Computed values

With B3LYP-D4/C-PCM with no outer waters, we obtain for aqueous [VO2(C2O4)(H2O)]⁻ (distorted trigonal bipyramidal, singlet, ligand bound by 2 carboxyl O; ligand, in any protonation state: oxalate) a shortest V–O(carboxyl) bond length of 1.972 Å, a longest bonded V–O(carboxy) distance of 2.003 Å, a V–O(oxo) bond distance of 1.614 Å and a length of the V–O(aqua) bond of 2.090 Å.